Simulation summary

We ran DFT (LDA) on a neutral vacant Ta site (Va_{Ta}) in cubic AlIrLiTa in F-43m, cubic (32-atom cell, from the pure elements) (remark: doubtful: it includes the strain energy of another functional's geometry) and found that its energy of formation is 3.00 eV.
When a neutral Al-on-Pt antisite (Al_{Pt}) in hexagonal Al3Ca2Pt in P63/mmc, hexagonal (36-atom cell, from the pure elements) is calculated with r2SCAN+SOC (remark: doubtful: it includes the strain energy of another functional's geometry), the energy of formation is 2.33 eV.
When a neutral O vacancy (3-fold site) in BiTaO4 in Pnc2 (24-atom cell, from the pure elements) is calculated with DFT-PBEsol, the energy of formation is 4.48 eV.
When a neutral vacant Ga site (Va_{Ga}) (site 4 of 4) in monoclinic Al2AsGa2N3 in Cm, monoclinic (32-atom cell, from the pure elements) is calculated with DFT-r2SCAN, the energy of formation is -0.08 eV.
When a neutral native Cu interstitial (Cu_{i}) in monoclinic Au2Ba8CuRh in P2/m, monoclinic (24-atom cell, from the pure elements) is calculated with DFT-PBEsol, the energy of formation is 0.62 eV.
We ran SevenNet-l3i5 (machine-learned potential) on a neutral Al-on-P antisite (Al_{P}) in trigonal AlAsGaP in P3m1, trigonal (36-atom cell, from the pure elements) and found that its energy of formation is 3.02 eV.
We ran r2SCAN+rVV10 on a neutral vacant As site (Va_{As}) (site 1 of 5) in trigonal As5B2Ga4Sb in P3m1, trigonal (36-atom cell, from the pure elements) (remark: doubtful: it includes the strain energy of another functional's geometry) and found that its energy of formation is 3.93 eV.
We ran DFT-r2SCAN on a neutral Ti-on-Sc antisite (Ti_{Sc}) (site 2 of 4) in monoclinic HfO10Sc4Ti in Cm, monoclinic (48-atom cell, from the pure elements) and found that its energy of formation is 1.97 eV.
When a neutral Zr-on-Pt antisite (Zr_{Pt}) (5-fold site) in tetragonal Pt2Si2Zr in P4/nmm, tetragonal (40-atom cell, from the pure elements) is calculated with DFT-HSE06 (remark: doubtful: it includes the strain energy of another functional's geometry), the energy of formation is 3.92 eV.
When a neutral vacant Mg site (Va_{Mg}) (site 1 of 2) in rhombohedral GeMg2O4 in R-3, rhombohedral (42-atom cell, from the pure elements) is calculated with DFT-HSE06 (remark: doubtful: it includes the strain energy of another functional's geometry), the energy of formation is 10.63 eV.
When a neutral native W interstitial (W_{i}) in monoclinic MoS7Se3W4 in Cm, monoclinic (30-atom cell, from the pure elements) is calculated with PET-OMAD-S (machine-learned potential) (remark: doubtful: it includes the strain energy of another functional's geometry), the energy of formation is 3.54 eV.
We ran MACE-MPA-0 (machine-learned potential) on a neutral vacant W site (Va_{W}) (site 2 of 2) in triclinic CrN4TaW2 in P1, triclinic (32-atom cell, from the pure elements) and found that its energy of formation is 0.76 eV.
When a neutral In-on-Sc antisite (In_{Sc}) (12-fold site) in tetragonal Al2InSc5 in I4/mcm, tetragonal (32-atom cell, from the pure elements) is calculated with WC (remark: doubtful: it includes the strain energy of another functional's geometry), the energy of formation is 0.30 eV.
When a neutral vacant In site (Va_{In}) in rhombohedral InSTi2 in R3m, rhombohedral (28-atom cell, from the pure elements) is calculated with DFT-HSE06 (remark: doubtful: it includes the strain energy of another functional's geometry), the energy of formation is 2.45 eV.
When a neutral vacant Hf site (Va_{Hf}) (14-fold site) in orthorhombic CoHf3 in Cmcm, orthorhombic (24-atom cell, Co-rich) is calculated with r2SCAN+rVV10, the energy of formation is 2.90 eV.
We ran DFT-PBEsol on a neutral vacant Tc site (Va_{Tc}) in rhombohedral Cl6CsTc in R-3m, rhombohedral (32-atom cell, from the pure elements) and found that its energy of formation is 8.03 eV.
We ran DFT-r2SCAN on a neutral native C interstitial (C_{i}) in monoclinic C8Nb3Ta4V in P2/m, monoclinic (32-atom cell, from the pure elements) and found that its energy of formation is 4.20 eV.
We ran DFT-r2SCAN on a neutral vacant N site (Va_{N}) (site 1 of 4) in rhombohedral CN4NbTi4 in R3m, rhombohedral (40-atom cell, from the pure elements) (remark: doubtful) and found that its energy of formation is 2.99 eV.
When a neutral Co-on-N antisite (Co_{N}) in tetragonal B2CoN2NiY2 in P-4m2, tetragonal (32-atom cell, from the pure elements) is calculated with DFT-PBEsol, the energy of formation is 5.44 eV.
When a neutral Te-on-W antisite (next to 5 S and 1 Te) in W2S3Te in P2/m (24-atom cell, from the pure elements) is calculated with LAK (remark: doubtful: it includes the strain energy of another functional's geometry), the energy of formation is 6.37 eV.
When a neutral vacant P site (Va_{P}) (site 4 of 5) in monoclinic Al5As3Ga3P5 in Cm, monoclinic (32-atom cell, from the pure elements) is calculated with MACE-MPA-0 (machine-learned potential), the energy of formation is 3.52 eV.
When a neutral vacant La site (Va_{La}) (3-fold site) in orthorhombic Ir2La5Sn in Fmmm, orthorhombic (32-atom cell, from the pure elements) is calculated with N12 (remark: doubtful: it includes the strain energy of another functional's geometry), the energy of formation is 2.53 eV.
We ran DFT-PBEsol on a neutral K vacancy in KAgF4 in I4/mcm (24-atom cell, from the pure elements) and found that its energy of formation is 6.82 eV.
We ran DFT-r2SCAN on a neutral Sn-on-I antisite (Sn_{I}) (4-fold site) in monoclinic HgI4SnTl2 in C2/m, monoclinic (24-atom cell, from the pure elements) (remark: doubtful) and found that its energy of formation is 3.35 eV.
We ran PET-OMat-S (machine-learned potential) on a neutral Rh vacancy (6-fold site) in La3Rh7Au2 in C2/m (36-atom cell, from the pure elements) and found that its energy of formation is 1.95 eV.
When a neutral Nb vacancy in Heusler NbCo2Al in Fm-3m (32-atom cell, from the pure elements) is calculated with DFT-r2SCAN, the energy of formation is 4.37 eV.
We ran DFT-PBEsol on a neutral vacant Li site (Va_{Li}) in cubic LiPd2 in Fd-3m, cubic (24-atom cell, Li-rich) (remark: doubtful) and found that its energy of formation is 2.60 eV.
We ran DFT-HSE06 on a neutral interstitial H atom (H_{i}) in rhombohedral AsP3 in R3, rhombohedral (36-atom cell, As-rich) (remark: doubtful: it includes the strain energy of another functional's geometry) and found that its energy of formation is 1.13 eV.
When a neutral Mo-on-Al antisite (Mo_{Al}) in tetragonal ordered W0.5Mo2.5Al in P-4m2, tetragonal (32-atom cell, from the pure elements) is calculated with DFT-r2SCAN, the energy of formation is 1.91 eV.
We ran DFT-r2SCAN on a neutral vacant Na site (Va_{Na}) in monoclinic K3NaSn2Zn2 in Pm, monoclinic (32-atom cell, from the pure elements) and found that its energy of formation is 0.99 eV.
We ran DFT (LDA) on a neutral vacant Au site (Va_{Au}) (10-fold site) in tetragonal AgAu5Sb in P4/mmm, tetragonal (28-atom cell, from the pure elements) (remark: doubtful: it includes the strain energy of another functional's geometry) and found that its energy of formation is 0.99 eV.
We ran DFT-HSE06 on a neutral interstitial B atom (B_{i}) in orthorhombic SnY6Zn5 in Immm, orthorhombic (24-atom cell, from the pure elements) (remark: doubtful: it includes the strain energy of another functional's geometry) and found that its energy of formation is 1.22 eV.